We ran DFT-PBEsol on LiLuTe2 in P-3m1 and found that its ε(0) is 19.7.

We ran HISS on Ba2N2Br in C2/c (ε_[100] = -0.8%, uniaxial) and found that its electronic density of states near the Fermi level (within about 0.2 eV) is 0.147 states/eV per atom, its strain energy per atom is 0.243 meV per atom and its axial stress under uniaxial loading (tensile positive) is -0.419 GPa.

We ran OFR2 on MoNb4 in I4/m and found that its average volume per atom is 17.1 A^3/atom.

We ran DFT-r2SCAN on Cd2ZnSTe2 in Cm and found that its frequency of the lowest Γ-point optical mode (negative values denote imaginary frequencies) is 42.61 1/cm, its directionally averaged lattice thermal conductivity κ_L at 300 K is 5.569 W/m-K and its average lattice thermal conductivity of the isotopically pure crystal at 300 K is 5.697 W/m-K.

When half-Heusler TiIrSb in F-43m is calculated with DFT-PBEsol (remark: without LO-TO splitting), the highest Γ-point phonon frequency is 228 1/cm.

When BaAu2SnTe2Se2 in C2 is calculated with DFT-HSE06, the frequency of the lowest Γ-point optical mode (negative values denote imaginary frequencies) is 27.16 1/cm.

We ran HSE06+BSE on TaScSr2O6 in P4/mmm and found that its refractive index at 589 nm including excitonic effects is 2.234.

When L10 CuAu in P4/mmm (ε_[100] = +1%, uniaxial) is calculated with DFT-r2SCAN (remark: without LO-TO splitting), the highest Γ-point phonon frequency is 191 1/cm.